Calculated properties

cuprous oxide (space group Pn-3m), S incorporated on the O sublattice (S_{O}), in the growth that favours it most; r²SCAN with HSE06 band edges; E_form (E_F at midgap): 0.99 eV